DFT results

1. In1 P1, H at an interstitial site, charge 0, spin 1/2, about C3v symmetry, nucleus: P with 4 In at 2.55 to 2.56 Å, 6.49 Å from the atom with the most spin, mean of 3 alike: hybrid DFT (HSE06) (remark: this charge is never the stable one; the isotropic part lacks core polarization) smallest-magnitude principal value of the ³¹P hyperfine tensor 37.5 MHz, intermediate-magnitude principal value of the ³¹P hyperfine tensor 38.1 MHz, strongest principal phosphorus-31 hyperfine coupling 52.2 MHz
2. Ga1 P1, Mn on the Ga site, charge 0, spin 2, about C3v symmetry, nucleus: P with 3 Ga at 2.34 to 2.35 Å and 1 Mn at 2.40 Å, 2.4 Å from the atom with the most spin, mean of 3 alike: hybrid DFT (HSE06) (remark: the isotropic part lacks core polarization) smallest-magnitude principal value of the ³¹P hyperfine tensor -0.52 MHz, intermediate-magnitude principal value of the ³¹P hyperfine tensor -0.62 MHz, strongest principal phosphorus-31 hyperfine coupling -13.0 MHz